Simulation summary

Formula, Symmetry, System, Method, Calculated VBM–CBM gap [eV]
Y3In2Al2GaN8, Cm, -, PBE, 1.32
HfSnO4, P2/c, "(001) slab, 7.9 Å film", HSE06@PBE, 3.83
Si2C, C2221, "(010) surface, 3.7 Å film", PBE, 0.00
Ti2NbSnS8, P-1, -, LDA, 0.00